EAM (force field) run on ZrFeNi3Pd (R3m) (remark: doubtful: the cell and its end members may not have kept one structure) finished: energy of mixing ΔE_mix (reference states: ZrFeNi4 and ZrFePd4, both in space group F-43m) = 49.06 meV atom⁻¹